Calculated properties

Q: What does DFT-PBEsol give for elemental silver (Ag) (Pnnm, No. 58)?
A: The density is 10.66 g/cm³, the energy above competing phases is 26 meV/atom and the states at Fermi level is 0.27 per eV per atom.
When Ag (Fm-3m) is measured, the density is 10.5 g/cm³ (bulk).

Task: estimate the r²SCANh result for Be2Ti3O8 (C2/m, No. 12).
Answer: formation energy -3.07 eV/atom

Q: What does r²SCAN+rVV10 give for Ca2SnSiO4Br2 (P-1)?
A: The shear modulus is 14 GPa and the Young's modulus is 38 GPa.

Task: estimate the DFT (r2SCAN) result for GePN3 (Cc, No. 9).
Answer: bulk modulus 121 GPa

Q: What does DFT (r2SCAN) give for the (11-23) surface of ReRuB2 (P-6m2)?
A: The surface energy is 3.11 J/m2.

Q: What does DFT (r2SCAN) give for YTa3O6 (P-62m, No. 189)?
A: The bulk modulus is 182 GPa.

Q: What does r²SCAN+U give for CoAlO3 (R3c, No. 161)?
A: The shear modulus is 167 GPa and the Young's modulus is 414 GPa.

Task: estimate the DFT (r2SCAN) result for Li5B4 (P-3m1).
Answer: net magnetic moment 0.00 μB/atom

Q: What does derived from HSE06 and from r²SCAN's bands fitted to HSE06's (with spin-orbit coupling) give for Ba2ZnSe3 (Pnma) (temperature: 300, bands: hse06, carriers: holes, doping: 19)?
A: The calculated band gap with spin-orbit coupling is 2.48 eV.

Q: What does DFT (r2SCAN) give for Ru2HfGa (Fm-3m, No. 225)?
A: The volume is 15.2 Å³/atom.

Q: What does DFT (r2SCAN) give for InPb2Bi (I4/mmm, No. 139)?
A: The net magnetic moment is 0.00 μB/atom.

Q: What does r²SCAN+rVV10 give for Cd2Sn2SbP3 (C2, No. 5)?
A: The formation energy is -0.11 eV/atom.

Q: What does DFT (r2SCAN) give for LaBiS3 (P21/c, No. 14)?
A: The density is 5.35 g/cm³, the energy above competing phases is 79 meV/atom and the cohesive energy is 4.42 eV/atom.

Q: What does the static χ⁽²⁾, static, by perturbation theory give for CsNiCl3-type caesium cadmium bromide?
A: The static d for like polarisations in the best direction is 0.00 pm/V and the powder's static d is 0.00 pm/V.

Task: estimate the r²SCAN+rVV10 result for the (10-1) surface plane of Gd2RhIrB4 (P21/m, No. 11).
Answer: work function 2.79 eV

Task: estimate the r²SCAN+rVV10 result for Ge5Se2 (Cmmm, No. 65).
Answer: volume 25.8 Å³/atom